Calculated properties

Within PBE, FeNiSi (Pnma) is found to have a magnetic moment of 0.59 μB/atom. Within PBE, tetragonal lanthanum oxychloride (#129) (-3% biaxial strain parallel to (001)) is found to have a theoretical band gap of 3.95 eV. Sb<sub>2</sub>AlP<sub>3</sub> (#164) was studied in PET-OMat-S (machine-learned potential), where its volume equals 20.3 Å³/atom. Within PBE0@PBE, fersmite (calcium metaniobate) (+0.75% biaxial strain parallel to (001)) (remark: doubtful: the step to a band edge, which was taken from another method's bands, may not hold here) is found to have a theoretical band gap of 6.47 eV.